* tetragonal TiAl (100) surface (P4/nmm, No. 129), 5.6 Å thick film: LDA (remark: doubtful: it includes the strain energy of another functional's geometry) surface energy γ 1.69 J/m2